Calculated properties

With RPBE//rev-vdW-DF2, we obtain for CH2C* dissociation into CH2* and C* on Rh(211) (remark: not checked against measurements) a ΔrE for separately adsorbed species of -0.07 eV.
With rev-vdW-DF2 on r²SCAN+rVV10 geometries, we obtain for the reaction Si-N + H2O → Si-OH + H-N of one molecule with one Si-N bond in Si-rich a-SiN:H with 13 at.% H (Si52N56H16 model) (at one 1.73 Å bond picked as typical, with the attacked Si bonded to 1 H, 2 N and 1 Si, and the leaving N to 3 Si at angles of 108° and 127° to the bond) (remark: the same calculation in r2SCAN+rVV10 missed its lab check on reaction energies; the glass is a bond-switching model; the attacked bond doesn't fully break) a net reaction energy E_rxn (reference: molecule in vacuum and empty glass matrix, negative values favorable) of 0.49 eV.
With rev-vdW-DF2, we obtain for the reaction CF3C(O)2CHC(CF3)O* → hfac* + O* on Ru(0001) (hfac: hexafluoroacetylacetonate) (remark: not checked against measurements) a ΔrE for separately adsorbed species of -1.22 eV.
Calculations on the etch step *ReBr + *Br → ReBr2(g) (the Re is an adatom, and takes Br from the terrace) on Re(0001) with 3.8 Br per nm² on its terrace (1.05 nm² cell) with RPBE//r²SCAN+rVV10 (remark: not checked against measurements) yield a reaction energy with the products still adsorbed of 0.30 eV and a ΔEr to the lowest-energy adsorbed product found of 0.07 eV.
Calculations on the reaction Mo(Cp)* + O* → Mo(cyclo[CCHCHCHCH])* + OH* on Mo(111) with rev-vdW-DF2 (remark: this method puts whole depositions too far uphill) yield a ΔrE for separately adsorbed species of 0.87 eV.
Calculations on the reaction Ge-H* + GeCl4 → Ge-GeCl3* + HCl on Ge(100)-2×1:H, with a single H on every dimer atom (1.28 nm² cell) with optB88-vdW//r²SCAN+rVV10 (remark: not checked against measurements) yield a reaction energy from the separated reactants to the separated products of -0.66 eV.
Calculations on the reaction Hf(NMe2)4 → C8H23HfN4* + H* (by C-H scission; Hf(NMe2)4 = tetrakis(dimethylamido)hafnium) at a full inhibitor layer of butanal (bound by butanal → C4H7O* + H*; 3.8 per nm²) on bare C54-TiSi2(001) (1.57 nm² cell) with r²SCAN+rVV10 (remark: not checked against measurements; a product has no bond to the surface, and might desorb; the inhibitors move aside, over an unknown barrier; the slab has a lower form) yield a reaction energy before product desorption, relative to the separated reactants of 0.06 eV.
Calculations on dissociation of adsorbed AlCl4 into AlCl3* and Cl* on Al-terminated Al3Ta(110) with RPBE//rev-vdW-DF2 (remark: this method puts whole depositions too far uphill) yield a ΔrE for separately adsorbed species of -0.34 eV.